We ran HSE06 on Ga₆NP₅ in P3m1 and found that its theoretical band gap is 0.45 eV.
We ran HSE06 on TiVMn₂S₈ in P1̄ (P1̄-ordered, unlike-pair fraction 33%) (remark: doubtful: it includes the strain energy of another functional's geometry) and found that its formation energy is -0.89 eV/atom.
When ordered Ga₀.₆Al₀.₄As in I4̄m2 (+3% uniaxial deformation along [100], cell otherwise fixed) is calculated with HSE06 (remark: doubtful: the k-mesh, or the interpolation on it, may be too coarse), the theoretical band gap is 1.55 eV. Experiment gives Ga0.6Al0.4As (alloy, F-43m) a band gap of 1.92 eV (film, 296 K, band-edge photoluminescence peak energy, composition by AES).
We ran HSE06 on AuSi in P6₃/mmc and found that its second-order elastic constant C13 is 74.04 GPa, its second-order elastic constant C33 is 227.7 GPa, its second-order elastic constant C44 is 10.79 GPa, its polycrystalline Poisson's ratio ν (Hill average) is 0.419, its speed of sound (longitudinal, polycrystalline) is 3.660 km/s and its polycrystalline shear wave velocity is 1.368 km/s.
When MgHf2Pt4Zn in R-3m (-1.2% uniaxial strain along [0001]) is calculated with r2SCAN, the mean strain normal to the load axis is 0.408 %.
We ran PBEsol on Ca5BiPO2 in Cm and found that its average volume per atom is 22.6 Å^3/atom.
When Hf2Zr2Al3 in P6/mmm (+2% biaxial strain in the (0001) plane) is calculated with MACE-MPA-0 (machine-learned potential), the average volume per atom is 19.9 Å^3/atom.
When CoSn₂ in I4/mcm (biaxially strained by -0.8% in the (100) plane) is calculated with r2SCAN, the lattice constant c is 5.388 Å, the ρ_calc is 9.197 g cm⁻³, the average distance from each atom to its closest neighbor is 2.698 Å, the shortest Co–neighbor distance in the first coordination shell is 2.694 Å, the maximum first-shell bond length around cobalt is 2.716 Å and the ε_zz (z normal to the (100) plane) is 0.421 %. As measured, unstrained CoSn2 (C16 (CuAl2 type), I4/mcm) has a = 6.361, c = 5.452 Å (X-ray diffraction).
When CaTlInPbCl₆ in R3 is calculated with TASK (remark: doubtful), the harmonic mean of the directional hole effective masses is 5.166 mₑ.
When FeSiAl in I4mm is calculated with r2SCAN, the formation energy is -0.23 eV/atom.
When NaBaZnSb in F-43m (on the lattice of NaBaHgSb) is calculated with PBEsol, the compression modulus is 24 GPa.
When Li₂HgSiSe₄ in I4̄2m is calculated with MACE-MPA-0 (machine-learned potential), the second-order elastic constant C44 is 17.65 GPa, the polycrystalline Poisson's ratio ν (Hill average) is 0.293, the speed of sound (longitudinal, polycrystalline) is 3.300 km/s, the polycrystalline shear wave velocity is 1.785 km/s and the Debye temperature (elastic) is 203.6 K.